Calculated properties

Si(111), with one OH on each top Si atom, etch step (*Si)3Si(OH) + HF(g) → (*Si)3SiF + H2O(g) (HF replacing OH), 1.15 nm² surface cell | transition-state theory on rev-vdW-DF2//r2SCAN+rVV10 (remark: r2SCAN+rVV10 missed its lab check on barriers) | log10 of the rate per empty site in s⁻¹ for gas-phase reactant at 1 Torr crossing the barrier at 250 °C 1.2 | log10 of the rate per empty site in s⁻¹ for gas-phase reactant at 1 Torr crossing the barrier at 600 °C 1.4 | log10 of the rate constant (s⁻¹) from the adsorbed state at 25 °C -0.7 | log10 of the rate constant (s⁻¹) from the adsorbed state at 250 °C 4.9 | log10 of the rate constant (s⁻¹) from the adsorbed state at 600 °C 7.9
α-cristobalite SiO2(101) with 4.9 single silanols per nm², etch step (*O)3Si(SH) + H2O(g) → (*O)3Si(OH) + H2S(g) (H2O replacing SH), 1.63 nm² cell | transition-state theory on HSE06-D3(BJ)//r2SCAN+rVV10 with a CCSD(T) cluster correction (remark: r2SCAN+rVV10 missed its lab check on barriers; a higher saddle may lie on the way) | log10 reaction rate (s⁻¹ per free site, from gas, 1 Torr, 250 °C) -6.1 | log10 reaction rate (s⁻¹ per free site, from gas, 1 Torr, 600 °C) -2.8 | log10 of the rate constant in s⁻¹ for reaction from the adsorbed state at 25 °C -12.4 | log10 of the rate constant in s⁻¹ for reaction from the adsorbed state at 250 °C -1.8 | log10 of the rate constant in s⁻¹ for reaction from the adsorbed state at 600 °C 3.9